{"formula": "delta-MoN", "sg": "P63mc", "xc": "r²SCAN", "width of the hyperbolic energy window [eV]": 0.00, "C*": 4, "L*": 77.9, "a*": 2, "b* color value (+ yellow, − blue)": 3, "lowest of the three principal plasma energies [eV]": 3.33}
{"formula": "Ni6SiAs", "sg": "Cmcm", "xc": "r²SCAN", "bulk modulus K [GPa]": 210}
{"formula": "YCo3", "sg": "R-3m", "xc": "r²SCAN", "E_form [eV/atom]": -0.09}
{"formula": "AgSn2Se3", "sg": "P-3m1", "case": "(10-11) surface", "xc": "r2SCAN+rVV10", "surface formation energy [J/m2]": 0.45}
{"formula": "AgCu2TaTe4", "sg": "I-42m", "case": "no spin", "xc": "r2SCAN+rVV10", "volume [A^3/atom]": 28.1}
{"formula": "Hf3GeO8", "sg": "I-42m", "xc": "r²SCAN", "net magnetic moment μ [μB per atom]": 0.00}
{"formula": "wurtzite zinc sulfide", "xc": "derived from AMSET without the carriers' screening of phonons (r2SCAN's bands fitted to HSE06's, with spin-orbit coupling), and from the phonons' Boltzmann equation (r2SCAN+rVV10)", "maximum p-type thermoelectric figure of merit at 600 K (κ_L scaled from 300 K)": 0.0479}
{"formula": "Ag2S3", "sg": "Fdd2", "case": "(010) surface plane", "xc": "r²SCAN", "remark": "perhaps lowered by a distortion", "surface formation energy [J/m2]": 0.21}
{"formula": "tetragonal thallium monoselenide", "xc": "G0W0@r2SCAN (with r2SCAN's spin-orbit coupling added)", "calculated min. direct gap (G0W0, incl. SOC) [eV]": 1.21, "calculated difference between the direct and fundamental band gaps (G0W0+SOC) [eV]": 0.52}
{"formula": "Zn2SiO4", "sg": "I-42d", "xc": "r2SCANh", "E_form [eV/atom]": -2.28, "experimental value": "Zn2SiO4 (R-3): formation enthalpy -1636.7 kJ/mol, or -2.4233 eV/atom (298 K)"}
{"formula": "In3Ir2Sc3", "sg": "P-62m", "xc": "r²SCAN", "net magnetic moment μ [μB per atom]": 0.00}
{"formula": "HfTi2P", "sg": "Cmcm", "xc": "r²SCAN", "shear modulus G [GPa]": 87, "Young's modulus E [GPa]": 218}
{"formula": "BiGeTe3", "sg": "R3m", "xc": "r2SCAN+rVV10", "E_form [eV/atom]": -0.10}
{"formula": "ScNaS2", "sg": "R-3m", "xc": "Boltzmann equation in r2SCAN", "wave-like tunneling fraction of the lattice thermal conductivity at room temperature from the Boltzmann transport equation with r2SCAN [%]": 2.00, "lattice thermal conductivity anisotropy ratio κ_max/κ_min at room temperature (BTE, r2SCAN)": 2.48, "r2SCAN BTE phonon thermal conductivity κ_ph in the direction of poorest heat conduction at room temperature [W m-1 K-1]": 3.25, "average frequency-normalised phonon linewidth at room temperature (Boltzmann transport, r2SCAN) [%]": 1.40, "average lattice thermal conductivity at room temperature from the Boltzmann transport equation with r2SCAN [W m-1 K-1]": 6.44, "average lattice thermal conductivity at room temperature for a grain size of 20 nm (r2SCAN) [W m-1 K-1]": 3.7}
{"formula": "SnZnCuAgSe4", "sg": "I-4", "xc": "MPB, on r2SCAN with the gap of HSE06", "smallest centre-to-centre separation of a waveguide pair at λ = 1550 nm [nm]": 1164}
{"formula": "Al2MgSi2", "sg": "P-3m1", "case": "(10-12) surface plane", "xc": "r²SCAN", "work function Φ [eV]": 3.72}